1. AgAlPt2F12 (space group P-1): GGA-PBEsol (remark: doubtful) directionally averaged hole effective mass (harmonic mean) 6.369 m_0